First-principles data

Formula & Symmetry & System & Method & Remark & Result \\
\hline
monoclinic HfO2(010) between TiN(001) electrodes with 7.5 more O per nm² & - & model's 4 O atoms bonded to one Hf and one Ti in the monoclinic HfO2(010) in a stack & PBEsol on r2SCAN geometries & atoms' shifts narrowly missed their lab check; one small model of the interface; the shift's zero is unsure by a few tenths of an eV & mean ΔEB(O 1s) (initial state, relative to mean EB at 3–5.5 Å from the metal in monoclinic HfO₂(010)) -0.34 eV; lowest value of the initial-state contribution to the O 1s binding energy shift, measured from the mean line in monoclinic HfO₂(010) at a distance of 3 to 5.5 Å from the metal -0.42 eV; highest O 1s binding energy shift excluding final-state effects, measured from the average line 3 to 5.5 Å away from the metal in monoclinic HfO₂(010) -0.27 eV \\
surface reaction MoCl₅_ad → MoCl₄_ad + Cl_ad on Si-terminated Mo₃Si(110) in the presence of 5.2 coadsorbed I per nm² & - & periodic surface cell of 1.35 square nanometres & rev-vdW-DF2 & this method missed its lab check on clean surfaces' barriers; an adsorbed state may be short-lived & activation barrier relative to the adsorbed reactant 0.42 eV \\
bimolecular surface reaction of Zn(C₂H₅)₂ and MoO₂F₂ adsorbates to Zn(C₂H₅)₂F and MoO₂F adsorbates on the (110) face of molybdenum & - & - & harmonic transition-state theory on rev-vdW-DF2 & this method missed its lab check on barriers; a bond is so stretched that an adsorbate may be little more than its pieces; a lower path, on which other bonds change too, may exist; only an estimate, as no saddle converged & base-10 logarithm of the per-site reverse rate constant in s⁻¹ at 300 °C and unit coverages 6.5 \\
gaseous Nb(NEt2) & - & name: (diethylamido)niobium & CCSD(T)//ωB97X-D3(BJ) & not checked against measurements & IE_v 6.08 eV; adiabatic ionization energy (rearranged cation) 5.67 eV; vertical electron affinity (VEA) 0.60 eV; adiabatic electron affinity Eea 0.71 eV; vertical detachment energy of the anion 0.72 eV \\
a shorted capacitor of tetragonal (P4mm) BaTiO3 (001) between RuO2-ended SrRuO3(001) electrodes & - & 17 cation planes thick, ending in BaO, cubic perovskite SrRuO3 strained to fit the film, abrupt single-domain model, with La in place of all the outermost cations at its top interface, polarized away from the top interface & LDA on r2SCAN+rVV10 geometries & not checked against measurements; sensitive to spin; a band edge is near the Fermi level in r2SCAN+rVV10, so carriers may spill into the film & internal electric field along the film normal (positive along the polarization) -0.7 MV/cm \\
low-density amorphous InGaZnO₄ (4.75 g/cm³) & - & O atom (bonded to 1 In, 1 Ga and 1 Zn; to 1 In, 1 Ga and 2 Zn without the defect; 3.20 Å from the defect) at interstitial H (charge -1; as a hydroxyl; nearest metals In at 2.5 Å, Zn at 2.6 Å, In at 2.8 Å, Zn at 2.8 Å and Zn at 2.8 Å) & HSE06 on r2SCAN geometries & such values missed their lab check; a learned potential made the glass; metals trap two of the electrons, and in HSE06 such forms are almost never as stable as charge +1; includes a lasting rearrangement of the glass; the sign means little, as η is near 1 & ¹⁷O NMR quadrupolar coupling parameter C_Q -5.21 MHz \\
gaseous SiOClBr⁺ & - & doublet, cation of: bromochlorooxosilicon & ωB97X-D3(BJ) & - & vibrational zero-point energy 0.171 eV \\
bixbyite In₂O₃ & Ia3̄ & defect pair of a native O interstitial and a native O interstitial, charge +1, spin 1/2, about C1 symmetry, nucleus: In with 6 O at 2.08 to 2.23 Å, 3.13 Å from the atom with the most spin & HSE & - & quadrupolar coupling constant CQ of ¹¹⁵In 154 MHz; EFG asymmetry (Vxx − Vyy)/Vzz 0.07; spin density integrated over the atom's Voronoi cell 0.001 electrons; net s-electron spin within the atom's projector augmented-wave sphere -0.001 electrons; site-projected net spin of p character (PAW sphere) -0.001 electrons; integrated d spin density inside the atomic PAW sphere 0.001 electrons \\
WCl⁻ formation through loss of neutral OH in DEA to gaseous WCl(OH) & - & - & CCSD(T)//ωB97X-D3(BJ) & not checked against measurements; a ground state's spin is unsure & Eth (thermochemical, 0 K) 3.43 eV \\
clean Si(001)-(2×1) under −1.5% biaxial strain & - & reaction In (adatom) + Si (top layer) → In (top layer) + Si (adatom) (an adatom's exchange into the top layer), 2.29 nm² simulation cell & transition-state theory on RPBE//r2SCAN+rVV10 & not checked against measurements & log10 k (k in s⁻¹) at 400 °C -0.1; log10 k (k in s⁻¹) at 600 °C 2.8; log10 k (k in s⁻¹) at 800 °C 4.6; log10 k (k in s⁻¹) at 1000 °C 5.8 \\
Zr2P & Cmmm & - & optB88-vdW//rev-vdW-DF2 & not checked against measurements & enthalpy of formation at 298 K from solid Zr and black phosphorus (harmonic approximation) -1.105 eV/atom \\
CoSi & P213 & (201) surface, outer planes as cut: Si/Co/Co/Co at depths of 0.0/0.2/0.3/0.8 Å & r2SCAN+rVV10//rev-vdW-DF2 & not checked against measurements & surface energy σ (at mid-range chemical potentials) 3.0 J m-2 \\
Cr single atom on pristine 1H-phase MoTe₂ monolayer, free-standing & - & adsorbed state, 63-atom supercell of the sheet & r2SCAN+rVV10 & - & HOMO energy referenced to vacuum at the atom-bearing face -4.13 eV; LUMO level, with the atom-side vacuum level as zero -3.82 eV \\
isolated neutral F–Sn atom pair & - & lowest-energy electronic solution found, head-on encounter, energy as ECM & scalar-relativistic r2SCAN & not checked against measurements & r_min(E = 1000 eV) 0.483 Å; r_min(E = 3000 eV) 0.3149 Å \\
hydroxylated α-cristobalite SiO₂(101) with 4.9 OH/nm² as single silanols & - & ordered monolayer of the silanetriol C11H26O3Si (O-H* + R-Si(OH)3 → O-Si(OH)2R* + H2O, R = undecyl) & rev-vdW-DF2 & not checked against measurements; the silanes aren't cross-linked; a small difference, which magnifies errors & ΔE per added molecule (2.45 → 4.90 molecules/nm², ΔE < 0 favorable) -1.4 eV \\
dissociative electron attachment to gas-phase ReOF₃ yielding ReF₃⁻ + O & - & - & PBE0-D3(BJ)//ωB97X-D3(BJ) & not checked against measurements & Eth (thermochemical, 0 K) 4.31 eV \\
tetragonal (P42/nmc) Hf0.5Zr0.5O2 with La on 6.25% of the cation sites and compensating vacancies on 1.56% of the O sites & - & clamped to the polar phase's (001) plane at -1% biaxial strain, in its own lowest orientation, one quasi-random Hf15Zr15La2O63 cell & GGA-PBEsol & the same calculation in r2SCAN+rVV10 missed its lab check & energy relative to the polar orthorhombic Pca2_1 film 19.4 meV per formula unit \\
2H-WS2 & P63/mmc & interstitial Al & r2SCAN+rVV10 with HSE06 band edges & a lower state may be missing; such peaks were too low in GaN & PL band maximum ħω_max for radiative capture of a CBM electron in charge state +2 1.14 eV \\
c-BAs & - & - & PBEsol (partly with r2SCAN force constants) + 3- and 4-phonon and isotope scattering & not checked against measurements & average phonon scattering rate at 1.5 THz and 300 K 3.7 ns⁻¹; average phonon scattering rate at 2 THz and 300 K 7.9 ns⁻¹; average phonon scattering rate at 3 THz and 300 K 6.9 ns⁻¹; average phonon scattering rate at 4 THz and 300 K 5.0 ns⁻¹; average phonon scattering rate at 6 THz and 300 K 4.0 ns⁻¹; average phonon scattering rate at 8 THz and 300 K 11 ns⁻¹ \\
vacancy-compensated Ba-doped Pca2₁ ZrO₂, Ba on 6.25% of cation sites and vacancies on 3.12% of O sites & - & no applied stress, random alloy modelled by one Zr₃₀Ba₂O₆₂ SQS, single-domain, axis convention: 1 the longest axis, 3 parallel to P on the fluorite-referenced branch & GGA-PBEsol & not checked against measurements & piezoelectric coefficient d33 -3.2 pm/V; piezoelectric coefficient d31 -1.5 pm/V; piezoelectric coefficient d32 -6.0 pm/V; piezoelectric coefficient d15 -5.3 pm/V; piezoelectric coefficient d24 6.9 pm/V; effective thin-film piezoelectric constant d33,f, clamped in plane, along c -5.54 pm/V \\
Ag in place of one Ni atom 0.7 Å below the Ni-terminated δ-Ni2Si(100) surface & - & axes b < a < c, Ag relaxes off the site & RPBE on rescaled rev-vdW-DF2 geometries & the same calculation in rev-vdW-DF2 missed its lab check on pure metals & segregation energy relative to the equivalent site 3.8 Å below the surface (negative if this site is favored) -1.31 eV \\
hydroxylated monoclinic ZrO2(-111), with 4.5 bridging OH per nm² & - & Cl atom (bonded to Si, and to Zr of the surface) of intact adsorbed SiMe3Cl, coverage 0.75 per nm² & PBEsol ΔSCF on r2SCAN+rVV10 geometries & its lab check passed, but had no case like this; at best metastable, as a reacted form is lower & Cl 2p3/2 core-electron binding energy (CEBE) from the adsorbate-free substrate's vacuum level on a scale anchored to one measured line 204.73 eV \\
amorphous In-Ga-O with In:Ga = 1:1 & - & H atom (neighbours In at 1.78 Å (which has 4 O); nearest O at 2.69 and 2.78 Å) at an O vacancy holding two H (charge 0; as two H on metals; the missing O was bonded to 2 In and 1 Ga; nearest metals Ga at 1.9 Å, In at 2.1 Å, In at 2.2 Å, Ga at 3.6 Å and In at 3.7 Å) & LAK on r2SCAN geometries & such values missed their lab check, which had only other elements; a learned potential made the glass & electric quadrupole coupling constant C_Q of the ²H nucleus 0.052 MHz; electric-field-gradient (EFG) asymmetry η 0.04 \\
the gas-phase reaction V(NEtMe)4 → V(NHMe)(NEtMe)3 + C2H4 & - & - & ωB97M-V//PBE0-D3(BJ) & not checked against measurements & heat of reaction at 298 K (ΔH, negative if exothermic) 85.3 kJ mol⁻¹; free energy change ΔG for the reaction at 298 K, 1 bar 34 kJ mol⁻¹; free energy change ΔG for the reaction at 500 K, 1 bar -2 kJ mol⁻¹; free energy change ΔG for the reaction at 700 K, 1 bar -38 kJ mol⁻¹ \\